Simulation summary

Compound & System & Functional & Remark & E$_{vac}$ − E$_{CBM}$ [eV] \\
\hline
SnGeSe$_{2}$ & freestanding sheet, +4% biaxial strain in its plane & PBEsol+SOC & doubtful & 3.88 \\
WMoO6 & sheet, -1% biaxial strain in its plane & r²SCAN & doubtful & 7.68 \\
SnPbSSe & freestanding sheet, -1.5% biaxial strain in its plane & PW91 & doubtful & 3.28 \\
NbReS4 & sheet & r²SCAN & - & 4.60 \\
Hf$_{2}$ZrS$_{2}$Se$_{4}$ & freestanding sheet, +2.25% uniaxial strain in its plane, at right angles to a shortest lattice vector & HSE06@PBE & - & 4.57 \\
GeSSe & freestanding sheet & HSEsol & doubtful & 5.87 \\
MgSnS2 & sheet, +1% uniaxial strain along a shortest lattice vector & PBE+rVV10L & doubtful & 4.61 \\
WS$_{2}$ & freestanding sheet & MS2 & - & 3.88 \\
ZrPtSe2Te2 & sheet & revTPSS & doubtful & 4.52 \\
Sc$_{2}$Sb$_{4}$Te$_{9}$ & freestanding sheet & HSEsol & - & 4.08 \\
WMoS4 & sheet & r²SCAN & - & 4.23 \\
HfSnSeS3 & sheet, -0.8% uniaxial strain in its plane, at right angles to a shortest lattice vector & HSE06 & - & 6.04 \\
Sb2AsPSe8 & sheet & PBEsol & - & 4.93 \\
CdMnCl$_{4}$ & freestanding sheet, +1.2% biaxial strain in its plane & PBEsol & - & 4.40 \\
In4Se3S & sheet & PBE+D3(BJ) & doubtful & 4.59 \\
ScGeSbTe$_{4}$ & freestanding sheet & PBE+D2 & doubtful & 4.36 \\
HfSn3Se6S2 & sheet, +1.5% biaxial strain in its plane & PBE0@PBE & - & 5.38 \\
CdO & sheet & PBE+D3(BJ) & - & 3.88 \\
BiSb$_{5}$Se$_{2}$Te$_{7}$ & freestanding sheet & BLYP & doubtful & 4.22 \\
Bi$_{2}$Se$_{3}$ & freestanding sheet & PBE+D3(BJ) & - & 4.99 \\
Ga$_{4}$Te$_{2}$SeS & freestanding sheet & HSE06@PBE & doubtful & 3.71 \\
GeSe & freestanding sheet & PBEsol & - & 3.42 \\
Hf$_{2}$Zr$_{2}$S$_{3}$Se$_{5}$ & freestanding sheet & r²SCAN & - & 5.15 \\
CrAlBr6 & sheet, on the lattice of CrFeBr6 & HSE06 & - & 4.37 \\
Bi3Sb3Se2STe6 & sheet & PBE & doubtful & 4.90 \\
VReSe$_{4}$ & freestanding sheet, on the lattice of VReS4 & PBEsol & - & 4.05 \\
As$_{2}$Se$_{3}$ & freestanding sheet, +2.4% uniaxial strain along a shortest lattice vector & LDA & - & 4.83 \\
InSe & freestanding sheet, +4% uniaxial strain along a shortest lattice vector & rSCAN & - & 3.87 \\
SnS & freestanding sheet, +3.2% uniaxial strain along a shortest lattice vector, other dimensions held & LDA & doubtful: the k-points may have missed a band edge, or a crossing of bands & 3.58 \\
InGaSe$_{2}$ & freestanding sheet & HSE06@PBE & doubtful & 4.06 \\
Sb$_{2}$SeTe$_{2}$ & freestanding sheet, +0.5% uniaxial strain along a shortest lattice vector & PBEsol & doubtful & 4.70 \\
CoBr$_{2}$ & freestanding sheet, +1.5% biaxial strain in its plane & PBE & - & 5.27 \\